HSE06 gives the Ti_Hf–Lu_Hf pair in monoclinic HfO2 (P2_1/c) (charge 0, spin 1/2, about C1 symmetry, nucleus: Ti with 7 O at 1.82 to 2.24 Å, part of the defect, 2.08 Å from the atom with the most spin) (remark: not checked against measurements) a quadrupole coupling eQVzz/h of ⁴⁷Ti of 21.7 MHz and a field-gradient asymmetry η of 0.70.